When a Cl atom (bonded to Hf, and to Zn of the surface) of intact adsorbed HfCl4 on fluorinated wurtzite ZnO(10-10), with 11.9 F per nm² (coverage 0.75 per nm²) is calculated with HSE06 ΔSCF on r²SCAN+rVV10 geometries (remark: its lab check passed, but had no case like this; the surface is metastable, as it has a lower form; at best metastable, as a reacted form is lower; a bond of the surface opens), the BE(Cl 2p3/2) relative to E_vac of the surface prior to adsorption (single-line experimental calibration) is 205.96 eV.
We ran RPBE//r²SCAN+rVV10 on the reaction Ge2H6(g) + H* → GeH3* + GeH4(g) (exchange with a surface group; the molecule's Ge atom gives one of its own H atoms to the leaving group, and takes the surface's) at a surface Ge atom next to Ge on H-passivated Si(001)-(2×1) (2.36 nm² simulation cell) (remark: not checked against measurements) and found that its E_act, greatest rise from an energy minimum to a first-order saddle point is 1.26 eV and its E_rev‡, largest minimum-to-saddle rise is 1.54 eV.
We ran HSE06-D3(BJ)//r²SCAN+rVV10 on the reaction O-InMe2* + H2Se → O-InMe(SeH)* + CH4 (co-reactant's ligand exchange; following O-H* + InMe3 → O-InMe2* + CH4; the grafted In is bonded to one O and one OH of the surface) on (101)-oriented alpha-cristobalite SiO2 with a silanol number of 4.9 OH/nm2 (all single silanols) (computational cell spanning 1.63 nm^2) (remark: not checked against measurements) and found that its reactant E_ad (negative for exothermic adsorption) is -0.50 eV, its E_rxn (non-interacting reactants to non-interacting products) is -1.49 eV, its final-state energy with the by-product desorbed, referenced to the isolated reactants (best site found) is -1.58 eV, its relative energy of the adsorbed product state before desorption (separated reactants = 0) is -1.65 eV and its desorption energy of the gas-phase product is 0.15 eV.
We ran RPBE//r²SCAN+rVV10 on the etch step *AlF2 + *O + HF(g) + HF(g) → *AlF2-F + *O-H + HF(g) (HF splitting its H-F bond over AlF2 and O, with a second HF as the proton's relay) on fluorinated α-Al2O3(0001) with 5.1 terminal F and 5.1 μ-F per nm² (lateral cell size: 1.37 nm²) (remark: not checked against measurements; a barrierless path may exist; a higher saddle may lie on the way; the molecule first splits at other atoms; the product isn't quite the equation's; the saddle covers only a later part of the step; the saddle covers only part of the step) and found that its reverse activation energy from an intermediate is 0.17 eV.
When the reaction SiH2Cl2* → SiH2Cl* + Cl* on Co/Si-terminated CoSi(100) precovered with 3.2 Me-amd per nm² (1.56 nm² cell, Me-amd: N,N'-dimethylacetamidinate) is calculated with harmonic transition-state theory on r²SCAN+rVV10//rev-vdW-DF2 (remark: the same calculation in rev-vdW-DF2 missed its lab check on clean surfaces' barriers; it may split as it lands; the layer has a lower arrangement that the search missed; the slab's lower magnetic state isn't used), the log10 of the forward rate constant in s⁻¹ at 200 °C is 8.4, the log10 of the forward rate constant in s⁻¹ at 300 °C is 8.8 and the log10 of the forward rate constant in s⁻¹ at 400 °C is 9.0.
When a rhodium-for-tin substitution in cassiterite (tin dioxide) (most stable geometry for each charge state) is calculated with DD-r²SCAN (remark: the supercell may bias an open shell's anisotropy; not checked against measurements), the lowest of the three principal elastic dipole components, charge +1, Fermi level pinned to the VBM (positive = lattice dilation) is -10.4 eV, the intermediate principal value of the force dipole tensor (elastic dipole, positive for dilation of the crystal) in the +1 charge state, E_F at the valence band top is -7.3 eV and the highest principal component of the elastic dipole tensor, P_max (charge state +1, Fermi level at the valence band maximum, positive for expansion of the host) is -6.4 eV.
We ran r²SCAN+rVV10 on Ag_2/θ-TaN(0001) with 1 ML NH occupying the next N sites (lowest-energy geometry found, no chemical reaction with the support) (remark: this method missed its lab check; the program warned about an electronic state; the slab's magnetism may be an artefact; an idealized termination) and found that its per-atom dissociation energy of the supported cluster into isolated adatoms is 0.74 eV and its dissociation energy for loss of one atom as an isolated adatom is 1.49 eV.
We ran harmonic transition-state theory on RPBE//rev-vdW-DF2 on the reaction Co(iPr-amd)2* → Co(CH3CH(CH3)NC(CH2)NCH(CH3)CH3)(iPr-amd)* + H* on Si-terminated CoSi2(111) precovered with 4.0 CH3 per nm² (1.49 nm² cell, iPr-amd: N,N'-diisopropylacetamidinate) (remark: may be too fast, as any rise to the separated fragments isn't counted; may be bound too weakly, as this method favours another spin; the reactant is unbound in this method, so this means little) and found that its log10 of the forward rate constant in s⁻¹ at 200 °C is -10.0, its log10 of the forward rate constant in s⁻¹ at 300 °C is -6.1 and its log10 of the forward rate constant in s⁻¹ at 400 °C is -3.4.